{"formula": "Na2Ni2Pd3S6", "sg": "Immm", "xc": "r2SCAN+rVV10", "net spin moment [μB per atom]": 0.00}
{"formula": "HfNbRh4B4", "sg": "P1", "xc": "r2SCAN meta-GGA", "net spin moment [μB per atom]": 0.00}
{"formula": "AgHg(SeO4)2", "sg": "P-1", "xc": "r2SCAN meta-GGA", "net spin moment [μB per atom]": 0.00}
{"formula": "Ni5SnSi3P", "sg": "Cmc2_1", "xc": "r2SCAN meta-GGA", "net spin moment [μB per atom]": 0.00}
{"formula": "FeAu3Cl6", "sg": "R-3", "xc": "r2SCAN+rVV10", "net spin moment [μB per atom]": 0.00}
{"formula": "Bi2F9", "sg": "R-3", "xc": "r2SCAN+rVV10", "net spin moment [μB per atom]": 0.00}
{"formula": "beta-InSe", "sg": "P6_3/mmc", "xc": "vdW-DF3-opt2", "net spin moment [μB per atom]": 0.00}
{"formula": "Bi4Ti3O12", "sg": "I4/mmm", "xc": "r2SCAN meta-GGA", "net spin moment [μB per atom]": 0.00}
{"formula": "zircon-type ThSiO4", "xc": "r2SCAN+rVV10", "net spin moment [μB per atom]": 0.00}
{"formula": "SrPtBi", "sg": "Pnma", "xc": "r2SCAN meta-GGA", "net spin moment [μB per atom]": 0.00}
{"formula": "BaSiF6", "sg": "R-3", "xc": "r2SCAN+rVV10", "net spin moment [μB per atom]": 0.00}
{"formula": "GdCrAlB6", "sg": "Imm2", "xc": "DFT (PBE)", "net spin moment [μB per atom]": 0.00}